Calculated properties

| compound | case | functional | remark | result |
|---|---|---|---|---|
| InGaZnO4 with an amorphous structure | O atom (bonded to 2 In, 1 Ga and 1 Zn; 3.62 Å from the defect) at interstitial H (charge -1; as a hydroxyl; nearest metals Zn at 2.4 Å, Ga at 2.5 Å, Ga at 2.7 Å, Zn at 2.9 Å and Zn at 2.9 Å) | HSE06 on r2SCAN geometries | such values missed their lab check; a learned potential made the glass; it may ionize in a larger cell; metals trap two of the electrons, and in HSE06 such forms are almost never as stable as charge +1 | C_Q(¹⁷O) 3.57 MHz |
| low-cristobalite SiO2(101) (single-silanol coverage: 4.9 nm⁻²) | band of the symmetric Mo-Cl stretch of Cl bonded to Mo (one mode per cell) at the reacting site before the step O-MoCl4* + H2O + H2O → O-MoCl3(OH)* + HCl + H2O (earlier: MoCl5 binds at O-H and loses Cl as HCl), 1.6 nm² cell | r2SCAN+rVV10 | not checked against measurements | IR intensity per cell with the field normal to the surface 20 km/mol |